| formula | case | theory | polar ejection angle θ as the Mo clears the surface [deg] | lateral kinetic energy of the Mo atom as it clears the surface [eV] | slab kinetic energy as the Mo atom clears the surface [eV] | maximum slab-atom displacement d_max as the Mo clears the surface [Å] |
|---|---|---|---|---|---|---|
| initially clean Mo(110) with 14.3 H atoms added per nm² | recoil ejection of MoH from the surface, kick along the outward normal to the group MoH as a whole with ligands that it shared with its neighbours, which has 10 Mo-Mo, 2 Mo-H and 2 H-Mo bonds to the surface and whose Mo lies 1.08 Å below the highest atom, 0.84 nm² cell at 0 K, one trajectory after a recoil of 8.426 eV | r2SCAN molecular dynamics | 27 | 0.07 | 0.40 | 0.64 |